r2SCAN+rVV10 run on TaTi2SiC4 (P3m1), -3% equibiaxial strain in (10-10) finished: average volume per atom = 12.2 Å^3/atom